Crystal & Space group & System & Method & Remark & γ$_{surf}$ [J/m²] \\
\hline
KC6 & P63/mmc & (0001) surface & DFT (r2SCAN) & - & 0.22 \\
Dy2NiSn6 & Cmmm & (131) surface, no spin & DFT (r2SCAN) & - & 0.91 \\
η-Ti$_4$Cu$_2$O(100) slab & - & - & DFT (r2SCAN) & - & 2.20 \\
orthorhombic Rb$_3$BAs$_2$(112) slab & Immm, no. 71 & - & r²SCAN+rVV10 & perhaps lowered by a distortion & 0.28 \\
colquiriite-type LiSAF(10$\bar{1}$2) slab & - & - & DFT (r2SCAN) & - & 0.61 \\
altaite (lead telluride) & - & (210) slab & r²SCAN+rVV10 & - & 0.43 \\
monoclinic Cu$_3$Ge$_2$Nb$_2$O$_{12}$(001) slab & C2/m, no. 12 & - & r²SCAN+U & - & 1.11 \\
tetragonal Lu$_6$Mg$_5$Ge$_5$O$_{24}$(100) slab & I$\bar{4}$2d, no. 122 & - & DFT (r2SCAN) & may be polar & 1.76 \\